compound & space group & theory & volume [Å³/atom] \\
\hline
FeZr₆Te₂ & P6̄2m & r2SCAN & 21.4 \\